First-principles data

We ran r²SCAN+rVV10 on lanthanum-doped wurtzite Al₀.₆₇Sc₀.₃₃N (8.33% of cation sites) (σ = 0, monodomain, single SQS configuration, Al₂₈Sc₁₆La₄N₄₈) and found that its clamped-ion piezoelectric constant e33 is -0.56 C/m², its internal-strain part of the piezoelectric constant e33 is 2.96 C/m² and its clamped-ion elastic constant C33 is 348 GPa.
We ran r²SCAN on zirconium impurity at the CSL Σ9 (221)[11̄0] symmetric tilt boundary in fcc copper (areal solute density 1/0.77 nm⁻²) (remark: only its sign was checked against measurements) and found that its Rice-Wang change in the work of separation per solute atom (negative if embrittling) (solute left where the cleavage finds it) is 0.49 eV and its change in the work of separation per area (solute left where the cleavage finds it) is 0.10 J/m².
When layered-hexagonal AlN with zero layer buckling imposed (+2% biaxial strain relative to the wurtzite phase's (0001) plane) is calculated with r²SCAN+rVV10 (remark: not checked against measurements), the lattice constant a is 3.166 Å and the lattice constant c is 4.292 Å.
We ran RPBE ΔSCF on r²SCAN+rVV10 geometries on a surface Ru atom (bonded to 6 Al and 4 Ru, and to C and O of the adsorbate; 0.1 Å above the adsorbate-free surface's top heavy atom) beside intact adsorbed HCOOH on clean RuAl(110) slab (surface coverage 1.00 nm⁻²) (remark: its lab check passed, but had no case like this; at best metastable, as a reacted form is lower) and found that its core-level Ru 3d5/2 binding-energy shift (relative to the substrate's own line) is 0.47 eV.
We ran ωB97M-V//ωB97X-D3(BJ) on gaseous FeI2 (name: iron diiodide) (remark: not checked against measurements; unsure, as CCSD(T) disagrees) and found that its vertical ionization energy is 9.60 eV.
We ran LAK with a full core hole on r²SCAN geometries on an O atom (neighbours Zn at 1.83 Å (which has 3 O), Ga at 1.88 Å (4 O), In at 2.08 Å (4 O); 3.21 Å from the defect) at an O vacancy (charge +2; the missing O was bonded to 2 In and 1 Zn; nearest metals Zn at 2.4 Å, Zn at 2.8 Å, In at 2.9 Å, Ga at 3.9 Å and Zn at 4.0 Å) in low-density a-InGaZnO₄ (ρ = 4.75 g/cm³) (broadening width 1 eV, energies corrected to reproduce the experimental peak in ZnO) (remark: not checked against measurements; a learned potential made the glass; includes a lasting rearrangement of the glass) and found that its peak cross-section of the O K-edge absorption (1st of 4 peaks) is 0.77 Mb, its peak cross-section of the O K-edge absorption (2nd of 4 peaks) is 0.87 Mb, its peak cross-section of the O K-edge absorption (3rd of 4 peaks) is 0.51 Mb and its peak cross-section of the O K-edge absorption (4th of 4 peaks) is 0.44 Mb.
When the reaction O-H* + MoO2Cl2 → O-MoO2Cl* + HCl at a full inhibitor layer of butanethiol (bound by BuSH + OH* → C4H9S* + H2O; 3.0 per nm²), less one molecule per cell, on hydroxylated ZrO₂(1̄11) in the monoclinic phase, with 4.5 bridging OH/nm² (surface cell area 1.33 nm²) is calculated with rev-vdW-DF2//r²SCAN+rVV10 (remark: not checked against measurements; from a constrained structure, not a true saddle; the products lie above the transition state), the transition-state energy (relative to the separated reactants) is -0.78 eV and the shift of the transition-state energy by the inhibitor (inhibited less uninhibited surface, each at its best site) is 0.93 eV.
We ran LAK on r²SCAN geometries on a Zn atom (neighbours O at 1.91, 1.99, 2.04 and 2.15 Å; H at 1.71 Å; nearest metal Ga at 2.98 Å; 1.71 Å from the defect) at interstitial H (charge 0; as H on metal; nearest metals Zn at 1.7 Å, Zn at 1.9 Å, Zn at 2.7 Å, In at 2.8 Å and Zn at 2.8 Å) in amorphous mixed oxide of indium, gallium and zinc in the atomic proportions 1:3:2 (remark: a learned potential made the glass; the isotropic part lacks core polarization; this form is never the stable one in HSE06) and found that its isotropic ⁶⁷Zn hyperfine coupling is -4.8 MHz, its principal ⁶⁷Zn hyperfine value (smallest in size) is -13.5 MHz, its principal ⁶⁷Zn hyperfine value (middle in size) is 17.6 MHz and its principal ⁶⁷Zn hyperfine value (largest in size) is -18.6 MHz.
When B–N bond cleavage in B(OH)₂-NHSiH₃ (a cluster model of SiBN) by HF₂⁻ in aqueous solution (1 M etchant, 3 more waters treated explicitly, associative channel) is calculated with LC-ωPBE-D3(BJ)/SMD//B3LYP-D4 (remark: this method missed its lab check; the change with temperature is unreliable), the log10 of the Eyring rate per bond in s⁻¹ (80 °C, 1 mol/L of etchant) is 0.5.
When the reaction O-H* + O-Mg(C5H5)* → (O)2Mg* + CpH (later ligand exchange; following O-H* + MgCp2 → O-Mg(C5H5)* + CpH; the grafted Mg is bonded to one O and two OH of the surface) on hydroxylated α-Al2O3(0001), with 15.3 bridging OH per nm² (1.37 nm² cell) is calculated with ωB97M-V//r²SCAN+rVV10 (remark: not checked against measurements), the reaction energy (to the separated products) is 1.65 eV, the reaction energy (to the adsorbed products, before desorption) is 0.74 eV and the desorption energy of the gaseous product is 0.91 eV.
We ran rev-vdW-DF2//r²SCAN+rVV10 on bis(ethylcyclopentadienyl)ruthenium adsorbed on β-Si3N4(0001) with 6.0 OH and 6.0 NH per nm² (1.50 nm² cell) (remark: not checked against measurements; the slab has a lower form) and found that its molecular adsorption energy (negative if bound) is -0.77 eV.
When Cr single atom + V_S(top) + V_S(bottom), nearest pair, in free-standing 1T-HfS₂ monolayer is calculated with RPBE on r²SCAN+rVV10 geometries (remark: the same calculation in r2SCAN+rVV10 missed its lab check), the binding energy (at its deepest site, against the free atom, positive if bound) is 2.24 eV, the energy relative to the free atom (at the transition state for passing through) is -0.49 eV, the energy relative to an adatom on the pristine sheet (at its deepest site) is -0.17 eV and the energy relative to an adatom on the pristine sheet (at the transition state for passing through) is 1.59 eV.